BaHgSe<sub>2</sub> [Amm2, no. 38] | r²SCAN+D3(BJ)+SOC | formation energy -1.4 eV/atom
PoAlGaSe4 [I-4] | BLYP | direction-averaged optical dielectric constant 8.311 | mean long-wavelength refractive index 2.883 | double refraction (n<sub>e</sub> − n<sub>o</sub>) -0.477
Mg<sub>3</sub>N<sub>4</sub>SnSr [Cm, no. 8], (001) plane strained biaxially by +2.25% | DD-r²SCANH | calculated E<sub>g</sub> 2.6 eV
Cu<sub>2</sub>HgSe<sub>2</sub>SnTe<sub>2</sub> [Fmm2, no. 42] | optB88-vdW | density of states within about 0.2 eV of the Fermi energy 0.135 states/eV per atom | modulus of rigidity (Hill average) 15.75 GPa | Young's modulus (Voigt–Reuss–Hill average) 42.35 GPa | Poisson's ratio (Voigt–Reuss–Hill average) 0.345 | polycrystalline longitudinal sound velocity 3.293 km/s | polycrystalline shear wave velocity 1.603 km/s
Cd<sub>2</sub>S<sub>2</sub>Se<sub>2</sub>Ti [Fmm2, no. 42] | GGA-PBEsol | formation energy -0.7 eV/atom
Ca<sub>3</sub>SeTe<sub>2</sub> [P-3m1, no. 164] | MS0 | direction-averaged hole mass m<sub>h</sub> (harmonic mean) 0.409 mₑ
AlGaN<sub>4</sub>Sc<sub>2</sub> [P2/m, no. 10], ε_[100] = -1%, uniaxial | optB88-vdW | calculated E<sub>g</sub> 1.1 eV
SrGa2S4 [I422] | r²SCAN+D3(BJ)-ATM | minimum optical phonon frequency ω<sub>min</sub> at the Γ point (imaginary modes negative) 62.01 1/cm | direction-averaged optical dielectric constant 4.869 | mean long-wavelength refractive index 2.207 | double refraction (n<sub>e</sub> − n<sub>o</sub>) 0.241